Relaxed structures from a DFT study of Al on Si's site next to Si on C's site in SiC (P63mc)

They can include metastable forms and reference structures, such as a clean host or a free molecule. Learned potentials proposed many of the starting structures, and made any amorphous part.

A periodic cell (AlC199Si200, charge +1), relaxed in HSE06:
400
Lattice="15.3638 0 0 -7.6819 13.3055 0 0 0 20.1123" pbc="T T T"
Si 0.001 0 -0.001
Si 6.144 0 -0.001
Si 9.219 0 -0.001
Si 12.291 0 -0.001
Si -1.537 2.661 -0.001
Si 1.538 2.66 -0.001
Si 4.608 2.66 -0.001
Si 7.682 2.662 -0.001
Si 10.755 2.662 -0.001
Si -3.073 5.322 -0.001
Si 0 5.323 -0.001
Si 6.146 5.323 -0.001
Si 9.219 5.322 -0.001
Si -4.609 7.983 -0.001
Si -1.536 7.983 -0.001
Si 1.537 7.984 -0.001
Si 4.609 7.984 -0.001
Si 7.682 7.983 -0.001
Si -6.145 10.646 -0.001
Si -3.073 10.646 -0.001
Si 3.073 10.644 -0.001
C 0.002 -0.001 1.888
C 3.073 0 1.89
C 6.143 -0.001 1.889
C 9.218 0 1.884
C 12.291 0 1.884
C -1.537 2.661 1.885
C 1.538 2.66 1.888
C 4.607 2.66 1.888
C 7.682 2.661 1.885
C 10.755 2.662 1.885
C -3.073 5.322 1.885
C 0 5.322 1.884
C 3.073 5.323 1.883
C 6.146 5.322 1.884
C 9.218 5.322 1.885
C -4.609 7.983 1.885
C -1.537 7.983 1.884
C 1.537 7.984 1.884
C 4.609 7.984 1.884
C 7.682 7.983 1.884
C -6.145 10.647 1.888
C -3.073 10.647 1.888
C 0 10.644 1.883
C 3.073 10.644 1.884
C 6.145 10.644 1.883
Si -0.002 1.775 2.511
Si 3.073 1.771 2.519
Si 6.147 1.775 2.511
Si 9.219 1.774 2.512
Si 12.29 1.774 2.512
Si -1.537 4.436 2.512
Si 1.536 4.437 2.509
Si 4.609 4.437 2.509
Si 7.682 4.436 2.512
Si 10.755 4.435 2.512
Si -3.073 7.096 2.512
Si 0.001 7.097 2.511
Si 3.073 7.097 2.511
Si 6.145 7.097 2.511
Si 9.218 7.096 2.512
Si -4.609 9.756 2.511
Si -1.535 9.757 2.509
Si 1.537 9.757 2.511
Si 4.608 9.757 2.511
Si 7.68 9.757 2.509
Si -6.143 12.42 2.519
Si -3.076 12.42 2.519
Si 0.002 12.418 2.509
Si 3.073 12.418 2.511
Si 6.144 12.417 2.509
C -0.001 1.775 4.405
C 3.073 1.77 4.425
C 6.147 1.775 4.405
C 9.219 1.774 4.404
C 12.291 1.774 4.404
C -1.536 4.436 4.404
C 1.537 4.439 4.401
C 4.609 4.439 4.401
C 7.682 4.436 4.404
C 10.755 4.435 4.404
C -3.072 7.096 4.404
C 0.001 7.097 4.402
C 3.073 7.097 4.404
C 6.144 7.097 4.402
C 9.218 7.096 4.404
C -4.609 9.756 4.405
C -1.533 9.756 4.401
C 1.537 9.757 4.404
C 4.608 9.757 4.404
C 7.678 9.756 4.401
C -6.142 12.421 4.425
C -3.077 12.421 4.425
C 0.003 12.416 4.401
C 3.073 12.417 4.402
C 6.143 12.416 4.401
Si 6.156 0 5.016
Si 9.221 0 5.022
Si 12.288 0 5.022
Si 15.353 0 5.016
Si 1.531 2.67 5.016
Si 4.615 2.67 5.016
Si 7.685 2.663 5.024
Si 10.755 2.662 5.024
Si 13.824 2.663 5.024
Si -3.073 5.322 5.024
Si -0.001 5.325 5.022
Si 3.073 5.326 5.023
Si 6.147 5.325 5.022
Si 9.219 5.322 5.024
Si -1.535 7.981 5.022
Si 1.537 7.984 5.024
Si 4.609 7.984 5.024
Si 7.68 7.981 5.022
Si 10.755 7.979 5.024
Si -3.068 10.635 5.016
Si 0.003 10.643 5.023
Si 3.073 10.644 5.024
Si 6.142 10.643 5.023
Si 9.213 10.635 5.016
Si 3.073 0 5.053
C 1.529 2.684 6.903
C 4.617 2.684 6.903
C 7.685 2.663 6.911
C 10.755 2.661 6.91
C 13.824 2.663 6.911
C -3.073 5.322 6.91
C -0.001 5.329 6.907
C 3.073 5.325 6.911
C 6.146 5.329 6.907
C 9.218 5.322 6.91
C -1.531 7.98 6.907
C 1.537 7.984 6.911
C 4.608 7.984 6.911
C 7.677 7.98 6.907
C 10.755 7.98 6.911
C -3.057 10.627 6.903
C 0.002 10.643 6.911
C 3.073 10.643 6.911
C 6.143 10.643 6.911
C 9.203 10.627 6.903
C -1.513 13.301 6.903
C 1.542 13.303 6.907
C 4.603 13.303 6.907
C 7.659 13.301 6.903
C 3.073 0 7.018
Si 1.448 0.938 7.514
Si 4.697 0.938 7.514
Si 7.704 0.891 7.542
Si 10.755 0.888 7.538
Si 13.805 0.891 7.542
Si -0.015 3.566 7.542
Si 3.073 3.56 7.542
Si 6.16 3.566 7.542
Si 9.222 3.55 7.54
Si 12.287 3.55 7.54
Si -1.537 6.209 7.538
Si 1.535 6.213 7.541
Si 4.61 6.213 7.541
Si 7.683 6.209 7.538
Si 10.755 6.205 7.54
Si -3.065 8.849 7.542
Si 9.211 8.849 7.542
Si 0.002 8.868 7.541
Si 3.073 8.871 7.541
Si 6.143 8.868 7.541
Si -4.609 11.43 7.514
Si -1.527 11.526 7.542
Si 1.54 11.531 7.541
Si 4.606 11.531 7.541
Si 7.672 11.526 7.542
Al 3.073 0 9.248
C 7.711 0.89 9.43
C 10.755 0.89 9.428
C 13.798 0.89 9.43
C 1.422 0.953 9.43
C 4.723 0.953 9.43
C -0.017 3.572 9.43
C 3.073 3.551 9.434
C 6.162 3.572 9.43
C 9.222 3.551 9.431
C 12.287 3.551 9.431
C -1.539 6.208 9.428
C 1.535 6.212 9.433
C 4.61 6.212 9.433
C 7.684 6.208 9.428
C 10.755 6.205 9.431
C -3.061 8.844 9.43
C 9.206 8.844 9.43
C 0.001 8.868 9.433
C 3.073 8.871 9.434
C 6.144 8.868 9.433
C -4.609 11.4 9.43
C -1.534 11.53 9.434
C 1.539 11.531 9.433
C 4.606 11.531 9.433
C 7.679 11.53 9.434
Si 6.19 0 10.055
Si 9.234 0.001 10.055
Si 12.276 0.001 10.055
Si 15.319 0 10.055
Si 1.514 2.7 10.055
Si 4.632 2.7 10.055
Si 7.69 2.666 10.053
Si 10.755 2.663 10.053
Si 13.819 2.666 10.053
Si -0.008 5.336 10.055
Si 3.073 5.332 10.056
Si 6.153 5.336 10.055
Si 9.219 5.322 10.053
Si 12.29 5.322 10.053
Si -1.529 7.97 10.055
Si 1.538 7.985 10.056
Si 4.607 7.985 10.056
Si 7.674 7.97 10.055
Si 10.755 7.974 10.053
Si -3.051 10.606 10.055
Si 0.008 10.64 10.056
Si 3.073 10.643 10.056
Si 6.137 10.64 10.056
Si 9.196 10.606 10.055
Si 3.073 0 11.742
C 6.241 0.003 11.939
C 9.245 0.002 11.94
C 12.264 0.002 11.94
C 15.268 0.003 11.939
C 1.486 2.743 11.939
C 4.659 2.743 11.939
C 7.69 2.666 11.94
C 10.755 2.664 11.939
C 13.819 2.666 11.94
C -0.015 5.344 11.94
C 3.073 5.335 11.944
C 6.161 5.344 11.94
C 9.221 5.321 11.939
C 12.288 5.321 11.939
C -1.525 7.959 11.94
C 1.537 7.984 11.943
C 4.608 7.984 11.943
C 7.67 7.959 11.94
C 10.755 7.974 11.94
C -3.027 10.56 11.939
C 0.011 10.638 11.944
C 3.073 10.644 11.943
C 6.135 10.638 11.944
C 9.173 10.56 11.939
Si -0.016 1.783 12.576
Si 6.161 1.783 12.576
Si 9.225 1.776 12.571
Si 12.284 1.776 12.571
Si 3.073 2.031 12.583
Si -1.541 4.441 12.571
Si 7.687 4.441 12.571
Si 10.755 4.435 12.57
Si 1.51 4.488 12.575
Si 4.635 4.488 12.575
Si -3.071 7.09 12.571
Si 0.002 7.097 12.575
Si 3.073 7.105 12.573
Si 6.144 7.097 12.575
Si 9.216 7.09 12.571
Si -4.609 9.739 12.576
Si -1.504 9.708 12.575
Si 7.65 9.708 12.575
Si 1.544 9.753 12.573
Si 4.602 9.753 12.573
Si -6.368 12.29 12.583
Si -2.851 12.29 12.583
Si 0.059 12.415 12.575
Si 3.073 12.417 12.575
Si 6.087 12.415 12.575
C -0.001 1.775 14.464
C 3.073 1.795 14.461
C 6.147 1.775 14.464
C 9.219 1.774 14.463
C 12.29 1.774 14.463
C -1.537 4.437 14.463
C 1.533 4.446 14.465
C 4.612 4.446 14.465
C 7.682 4.437 14.463
C 10.755 4.435 14.462
C -3.072 7.096 14.463
C 0.001 7.097 14.466
C 3.073 7.1 14.464
C 6.144 7.097 14.466
C 9.217 7.096 14.463
C -1.529 9.75 14.465
C 7.674 9.75 14.465
C -4.609 9.756 14.464
C 1.539 9.756 14.464
C 4.606 9.756 14.464
C -6.164 12.408 14.46
C -3.055 12.408 14.461
C 0.011 12.416 14.465
C 3.073 12.417 14.466
C 6.135 12.416 14.465
Si 3.073 0 15.046
Si 6.162 0.003 15.089
Si 9.224 0.001 15.09
Si 12.285 0.001 15.09
Si 15.347 0.003 15.089
Si 1.526 2.674 15.089
Si 4.62 2.674 15.089
Si 7.686 2.664 15.086
Si 10.755 2.662 15.085
Si 13.823 2.664 15.086
Si -3.074 5.322 15.085
Si -0.004 5.327 15.09
Si 3.073 5.329 15.088
Si 6.149 5.327 15.09
Si 9.219 5.322 15.085
Si -1.535 7.978 15.09
Si 1.537 7.984 15.088
Si 4.608 7.984 15.088
Si 7.68 7.978 15.09
Si 10.755 7.978 15.086
Si -3.067 10.629 15.089
Si 0.006 10.641 15.088
Si 3.073 10.644 15.088
Si 6.14 10.641 15.088
Si 9.212 10.629 15.089
C 3.073 0 16.943
C 6.147 0 16.97
C 9.219 0.001 16.974
C 12.29 0.001 16.974
C 15.362 0 16.97
C -1.537 2.662 16.971
C 1.536 2.663 16.97
C 4.61 2.663 16.97
C 7.682 2.662 16.971
C 10.755 2.662 16.97
C -3.073 5.322 16.97
C -0.001 5.323 16.974
C 3.073 5.324 16.972
C 6.147 5.323 16.974
C 9.219 5.322 16.97
C -4.609 7.983 16.971
C -1.537 7.982 16.974
C 1.536 7.984 16.972
C 4.609 7.984 16.972
C 7.682 7.982 16.974
C -3.072 10.643 16.97
C 0.001 10.644 16.972
C 3.073 10.644 16.972
C 6.144 10.644 16.972
C 9.217 10.643 16.97
Si 1.538 0.886 17.591
Si 4.608 0.886 17.591
Si 7.684 0.888 17.601
Si 10.755 0.889 17.602
Si 13.825 0.888 17.601
Si -0.002 3.549 17.601
Si 6.148 3.549 17.601
Si 9.219 3.549 17.6
Si 12.29 3.549 17.6
Si 3.073 3.551 17.6
Si -1.538 6.209 17.602
Si 1.536 6.21 17.601
Si 4.61 6.21 17.601
Si 7.683 6.209 17.602
Si 10.755 6.208 17.6
Si -3.073 8.868 17.601
Si 0 8.87 17.601
Si 3.073 8.871 17.601
Si 6.145 8.87 17.601
Si 9.218 8.868 17.601
Si -4.609 11.533 17.591
Si -1.534 11.53 17.6
Si 1.537 11.532 17.601
Si 4.608 11.532 17.601
Si 7.68 11.531 17.6
C 1.538 0.886 19.486
C 4.607 0.886 19.486
C 7.681 0.887 19.492
C 10.755 0.888 19.492
C 13.829 0.887 19.492
C 0.001 3.547 19.492
C 3.073 3.548 19.491
C 6.145 3.547 19.492
C 9.218 3.548 19.491
C 12.291 3.548 19.491
C -1.537 6.209 19.492
C 1.536 6.21 19.491
C 4.609 6.21 19.491
C 7.682 6.209 19.492
C 10.755 6.21 19.491
C -3.073 8.872 19.492
C 0 8.87 19.491
C 3.073 8.871 19.491
C 6.145 8.87 19.491
C 9.219 8.872 19.492
C -4.609 11.534 19.486
C -1.536 11.532 19.491
C 1.536 11.532 19.491
C 4.609 11.532 19.491
C 7.682 11.532 19.491
Si 3.073 0 20.11
Si 3.073 5.323 20.11
Si 0.001 10.644 20.11
Si 6.145 10.644 20.11

A periodic cell (AlC199Si200, net moment 1 μB), relaxed in HSE06:
400
Lattice="15.3638 0 0 -7.6819 13.3055 0 0 0 20.1123" pbc="T T T"
Si 0 0 -0.001
Si 3.073 0 -0.001
Si 6.145 0 -0.001
Si 9.219 0.001 0
Si 12.29 0.001 0
Si -1.538 2.662 0.001
Si 1.536 2.661 -0.001
Si 4.609 2.661 -0.001
Si 7.683 2.662 0.001
Si 10.754 2.662 0
Si -3.073 5.322 0
Si -0.001 5.323 0
Si 3.073 5.324 -0.002
Si 6.146 5.323 0
Si 9.219 5.322 0
Si -4.609 7.982 0.001
Si -1.536 7.982 0
Si 1.536 7.984 -0.001
Si 4.609 7.984 -0.001
Si 7.682 7.982 0
Si -6.146 10.645 -0.001
Si -3.073 10.645 -0.001
Si 0.001 10.644 -0.002
Si 3.073 10.645 -0.001
Si 6.144 10.644 -0.002
C 0.001 0 1.886
C 3.073 0 1.885
C 6.145 0 1.886
C 9.219 0 1.884
C 12.29 0 1.884
C -1.538 2.662 1.885
C 1.537 2.661 1.886
C 4.608 2.661 1.886
C 7.683 2.662 1.885
C 10.754 2.662 1.885
C -3.073 5.322 1.885
C -0.001 5.323 1.884
C 3.073 5.324 1.882
C 6.146 5.323 1.884
C 9.218 5.322 1.885
C -4.609 7.982 1.885
C -1.536 7.983 1.884
C 1.536 7.984 1.884
C 4.609 7.984 1.884
C 7.681 7.983 1.884
C -6.146 10.646 1.886
C -3.073 10.646 1.886
C 0.001 10.644 1.882
C 3.073 10.644 1.884
C 6.144 10.644 1.882
Si -0.001 1.775 2.512
Si 3.073 1.772 2.516
Si 6.147 1.775 2.512
Si 9.219 1.774 2.513
Si 12.29 1.774 2.513
Si -1.537 4.436 2.513
Si 1.536 4.438 2.509
Si 4.609 4.438 2.509
Si 7.682 4.436 2.513
Si 10.754 4.435 2.514
Si -3.073 7.096 2.514
Si 0 7.097 2.512
Si 3.073 7.097 2.512
Si 6.145 7.097 2.512
Si 9.218 7.096 2.514
Si -4.609 9.756 2.512
Si -1.534 9.757 2.509
Si 1.537 9.757 2.512
Si 4.608 9.757 2.512
Si 7.68 9.757 2.509
Si -6.144 12.42 2.516
Si -3.075 12.42 2.516
Si 0.002 12.417 2.509
Si 3.073 12.418 2.512
Si 6.143 12.417 2.509
C -0.001 1.775 4.401
C 3.073 1.772 4.412
C 6.147 1.775 4.401
C 9.219 1.774 4.404
C 12.29 1.774 4.404
C -1.536 4.436 4.404
C 1.537 4.44 4.398
C 4.609 4.44 4.398
C 7.682 4.436 4.404
C 10.754 4.435 4.405
C -3.072 7.096 4.404
C 0.001 7.097 4.402
C 3.073 7.098 4.403
C 6.144 7.097 4.402
C 9.218 7.096 4.404
C -4.609 9.756 4.401
C -1.532 9.755 4.398
C 1.537 9.757 4.403
C 4.608 9.757 4.403
C 7.677 9.755 4.398
C -6.144 12.42 4.412
C -3.075 12.42 4.412
C 0.004 12.416 4.398
C 3.073 12.417 4.402
C 6.141 12.416 4.398
Si 3.073 0 5.046
Si 9.22 -0.001 5.023
Si 12.289 -0.001 5.023
Si -1.538 2.662 5.025
Si 1.534 2.669 5.015
Si 4.611 2.669 5.015
Si 7.683 2.662 5.025
Si 10.754 2.661 5.026
Si -3.073 5.322 5.026
Si 0 5.325 5.023
Si 3.073 5.325 5.023
Si 6.145 5.325 5.023
Si 9.218 5.322 5.026
Si -4.609 7.982 5.025
Si -1.535 7.983 5.023
Si 1.537 7.984 5.025
Si 4.608 7.984 5.025
Si 7.68 7.983 5.023
Si -3.067 10.639 5.015
Si 0.002 10.643 5.023
Si 3.073 10.644 5.025
Si 6.143 10.643 5.023
Si 9.212 10.639 5.015
Si -1.529 13.304 5.015
Si 7.674 13.304 5.015
C -1.538 2.662 6.911
C 1.532 2.681 6.893
C 4.613 2.681 6.893
C 7.683 2.662 6.911
C 10.754 2.661 6.911
C -3.073 5.322 6.911
C -0.001 5.327 6.907
C 3.073 5.325 6.91
C 6.146 5.327 6.907
C 9.218 5.322 6.911
C -4.609 7.982 6.911
C -1.533 7.981 6.907
C 1.537 7.984 6.911
C 4.608 7.984 6.911
C 7.678 7.981 6.907
C -3.058 10.631 6.893
C 0.002 10.643 6.91
C 3.073 10.644 6.911
C 6.143 10.643 6.91
C 9.203 10.631 6.893
C -1.517 13.3 6.893
C 1.541 13.304 6.907
C 4.605 13.304 6.907
C 7.663 13.3 6.893
C 3.073 0 6.968
Si 1.476 0.922 7.513
Si 4.669 0.922 7.513
Si 7.694 0.888 7.54
Si 10.754 0.887 7.538
Si 13.815 0.888 7.54
Si 9.219 3.549 7.541
Si 12.29 3.549 7.541
Si -0.007 3.559 7.54
Si 3.073 3.553 7.536
Si 6.152 3.559 7.54
Si -1.537 6.21 7.538
Si 1.536 6.211 7.54
Si 4.609 6.211 7.54
Si 7.682 6.21 7.538
Si 10.754 6.208 7.541
Si -3.067 8.86 7.54
Si 0.001 8.869 7.541
Si 3.073 8.871 7.541
Si 6.144 8.869 7.54
Si 9.212 8.86 7.54
Si -4.609 11.463 7.513
Si -1.533 11.53 7.536
Si 1.538 11.531 7.54
Si 4.607 11.531 7.54
Si 7.678 11.53 7.536
C 7.71 0.888 9.43
C 10.754 0.889 9.428
C 13.799 0.888 9.43
C 1.407 0.962 9.378
C 4.738 0.962 9.378
C 3.073 3.55 9.431
C -0.015 3.573 9.43
C 6.16 3.573 9.43
C 9.221 3.55 9.432
C 12.288 3.55 9.432
C -1.539 6.208 9.428
C 1.536 6.212 9.433
C 4.61 6.212 9.433
C 7.684 6.208 9.428
C 10.754 6.206 9.432
C -3.059 8.845 9.43
C 9.204 8.845 9.43
C 0.002 8.869 9.433
C 3.073 8.871 9.434
C 6.144 8.869 9.433
C -4.609 11.383 9.378
C -1.535 11.531 9.431
C 1.539 11.531 9.433
C 4.607 11.531 9.433
C 7.68 11.531 9.431
Al 3.072 0 9.499
Si 6.174 0.007 10.046
Si 15.335 0.007 10.046
Si 1.516 2.683 10.046
Si 4.629 2.683 10.046
Si -3.064 10.616 10.046
Si 9.209 10.616 10.046
Si 9.231 0.001 10.053
Si 12.278 0.001 10.053
Si 7.686 2.664 10.051
Si 10.754 2.662 10.052
Si 13.823 2.664 10.051
Si -3.074 5.322 10.052
Si -0.007 5.333 10.053
Si 3.073 5.325 10.054
Si 6.153 5.333 10.053
Si 9.219 5.322 10.052
Si -1.531 7.972 10.053
Si 1.537 7.984 10.055
Si 4.608 7.984 10.055
Si 7.676 7.972 10.053
Si 10.754 7.978 10.051
Si 0.002 10.643 10.054
Si 3.073 10.643 10.055
Si 6.143 10.643 10.054
Si 3.073 0 11.854
C 6.234 0.002 11.939
C 9.244 0.002 11.94
C 12.265 0.002 11.94
C 15.275 0.002 11.939
C 1.49 2.737 11.939
C 4.655 2.737 11.939
C 7.688 2.665 11.941
C 10.754 2.664 11.94
C 13.821 2.665 11.941
C -0.015 5.344 11.94
C 3.073 5.334 11.944
C 6.16 5.344 11.94
C 9.22 5.321 11.94
C 12.289 5.321 11.94
C -1.525 7.96 11.94
C 1.537 7.984 11.943
C 4.608 7.984 11.943
C 7.67 7.96 11.94
C 10.754 7.977 11.941
C -3.03 10.567 11.939
C 0.01 10.639 11.944
C 3.073 10.644 11.943
C 6.136 10.639 11.944
C 9.176 10.567 11.939
Si -0.01 1.78 12.576
Si 6.155 1.78 12.576
Si 9.223 1.775 12.569
Si 12.286 1.775 12.569
Si 3.073 2.026 12.619
Si -1.54 4.439 12.569
Si 7.685 4.439 12.569
Si 10.754 4.435 12.568
Si 1.51 4.481 12.571
Si 4.635 4.481 12.571
Si -3.071 7.092 12.569
Si 0.001 7.097 12.573
Si 3.073 7.103 12.571
Si 6.144 7.097 12.573
Si 9.217 7.092 12.569
Si -4.609 9.747 12.576
Si -1.51 9.712 12.571
Si 7.656 9.712 12.571
Si 1.542 9.754 12.571
Si 4.603 9.754 12.571
Si -6.364 12.293 12.618
Si -2.855 12.293 12.619
Si 0.052 12.419 12.571
Si 3.073 12.417 12.573
Si 6.093 12.419 12.571
C 0.001 1.774 14.469
C 3.073 1.811 14.495
C 6.144 1.774 14.469
C 9.219 1.774 14.463
C 12.29 1.774 14.463
C -1.537 4.436 14.463
C 1.532 4.446 14.465
C 4.613 4.446 14.465
C 7.682 4.436 14.463
C 10.754 4.435 14.461
C -3.072 7.096 14.463
C 0.001 7.097 14.466
C 3.073 7.099 14.464
C 6.144 7.097 14.466
C 9.217 7.096 14.463
C -1.529 9.749 14.465
C 7.674 9.749 14.465
C -4.609 9.759 14.469
C 1.539 9.756 14.464
C 4.606 9.756 14.464
C -6.177 12.4 14.495
C -3.041 12.4 14.495
C 0.011 12.417 14.465
C 3.073 12.417 14.466
C 6.134 12.417 14.465
Si 3.073 0 15.054
Si 6.164 0.001 15.101
Si 9.223 0.001 15.089
Si 12.286 0.001 15.089
Si 15.345 0.001 15.101
Si 1.526 2.677 15.101
Si 4.619 2.677 15.101
Si 7.684 2.663 15.085
Si 10.754 2.662 15.084
Si 13.825 2.663 15.085
Si -3.074 5.322 15.084
Si -0.004 5.326 15.089
Si 3.073 5.328 15.086
Si 6.149 5.326 15.089
Si 9.219 5.322 15.084
Si -1.535 7.979 15.089
Si 1.537 7.984 15.086
Si 4.608 7.984 15.086
Si 7.68 7.979 15.089
Si 10.754 7.981 15.085
Si -3.065 10.628 15.101
Si 0.004 10.642 15.086
Si 3.073 10.644 15.086
Si 6.141 10.642 15.086
Si 9.21 10.628 15.101
C 3.073 0 16.953
C 6.151 0.002 16.981
C 9.219 0.002 16.974
C 12.289 0.002 16.974
C 15.358 0.002 16.981
C -1.538 2.662 16.972
C 1.532 2.666 16.981
C 4.613 2.666 16.981
C 7.683 2.662 16.972
C 10.754 2.662 16.97
C -3.073 5.322 16.97
C -0.002 5.323 16.974
C 3.073 5.324 16.972
C 6.147 5.323 16.974
C 9.219 5.322 16.97
C -4.609 7.982 16.972
C -1.537 7.982 16.974
C 1.536 7.984 16.971
C 4.609 7.984 16.971
C 7.682 7.982 16.974
C -3.071 10.638 16.981
C 0.001 10.644 16.972
C 3.073 10.644 16.971
C 6.144 10.644 16.972
C 9.217 10.638 16.981
Si 1.537 0.887 17.596
Si 4.608 0.887 17.596
Si 7.685 0.89 17.605
Si 10.754 0.889 17.601
Si 13.824 0.89 17.605
Si 9.219 3.549 17.599
Si 12.29 3.549 17.599
Si -0.004 3.55 17.605
Si 3.073 3.551 17.603
Si 6.149 3.55 17.605
Si -1.538 6.209 17.601
Si 1.535 6.21 17.6
Si 4.61 6.21 17.6
Si 7.683 6.209 17.601
Si 10.754 6.208 17.599
Si -3.073 8.866 17.605
Si 0 8.87 17.6
Si 3.073 8.871 17.6
Si 6.145 8.87 17.6
Si 9.218 8.866 17.605
Si -4.609 11.532 17.596
Si -1.535 11.53 17.603
Si 1.537 11.532 17.6
Si 4.608 11.532 17.6
Si 7.68 11.53 17.603
C 1.537 0.887 19.489
C 4.608 0.887 19.489
C 7.683 0.888 19.495
C 10.754 0.888 19.491
C 13.826 0.888 19.495
C -0.002 3.549 19.495
C 3.073 3.549 19.493
C 6.147 3.549 19.495
C 9.219 3.549 19.491
C 12.29 3.549 19.491
C -1.538 6.209 19.491
C 1.536 6.21 19.491
C 4.61 6.21 19.491
C 7.683 6.209 19.491
C 10.754 6.209 19.491
C -3.073 8.869 19.495
C 0 8.87 19.491
C 3.073 8.871 19.49
C 6.146 8.87 19.491
C 9.219 8.869 19.495
C -4.609 11.533 19.489
C -1.536 11.531 19.493
C 1.537 11.532 19.491
C 4.609 11.532 19.491
C 7.681 11.531 19.493
